First-principles data

| crystal | space group | case | theory | E$_{vac}$ − E$_F$ [eV] |
|---|---|---|---|---|
| K$_4$N$_{20}$Ta$_5$W$_{10}$ | Amm2 | (100) face | r2SCAN+rVV10 | 2.13 |
| HfMnSi | Pnma | (101) face | DFT-r2SCAN | 3.76 |
| gamma′-AlCu$_3$ | - | (100) face | r2SCAN+rVV10 | 4.95 |
| Al$_4$Cu$_2$Rh$_3$ | I4/mmm | (109) face | DFT-r2SCAN | 4.88 |
| AuCs$_2$H$_2$ | I4/mmm | (301) face | r2SCAN+rVV10 | 1.84 |
| SeZr$_3$ | P4$_2$/n | (110) face | DFT-r2SCAN | 3.04 |
| Pb$_{13}$S$_{14}$Tc | R-3 | (3-1-24) face | r2SCAN+rVV10 | 3.20 |
| Co$_2$GaLu$_2$ | Immm | (013) face, NM calculation | DFT-PBEsol | 3.63 |
| AlNiSi | F-43m | (100) face, NM calculation | DFT-r2SCAN | 4.16 |
| AgPt$_3$Sn$_4$ | P-3m1 | (10-10) face | DFT-r2SCAN | 4.42 |
| Al$_7$Ni$_4$Se$_2$ | P-3m1 | (0001) face | DFT-r2SCAN | 3.86 |
| CoTe$_3$ | P-31m | (11-22) face, NM calculation | r2SCAN+rVV10 | 4.85 |